DFT results

When solute Ta atoms in V$_{2}$N (space group P$\bar{3}$1m) (chemical potentials bounded by the elemental phases or spontaneous vacancy formation, competing compounds not considered) is calculated with RPBE on r²SCAN geometries (remark: the same calculation in r2SCAN missed its lab check), the equilibrium activation energy for diffusion by the V vacancy mechanism, relative to its most stable site (V-rich limit) is 4.96 eV and the equilibrium E$_{a}$ for V-vacancy-assisted diffusion from the ground-state site, N-rich is 3.69 eV.
When dissolved Zn in VN (space group P-6m2) (rich limits set by the pure elements or spontaneous vacancies, ignoring other compounds) is calculated with optB86b-vdW on r²SCAN geometries (remark: the same calculation in r2SCAN missed its lab check; a structure wasn't relaxed in its final electronic state; this route is in doubt), the equilibrium activation energy for diffusion by the V vacancy mechanism, relative to its most stable site (V-rich limit) is 6.84 eV, the equilibrium E$_{a}$ for N-vacancy-assisted diffusion from the ground-state site, V-rich is 5.25 eV, the equilibrium E$_{a}$ for V-vacancy-assisted diffusion from the ground-state site, N-rich is 4.11 eV and the equilibrium activation energy for diffusion by the N vacancy mechanism, relative to its most stable site (N-rich limit) is 13.45 eV.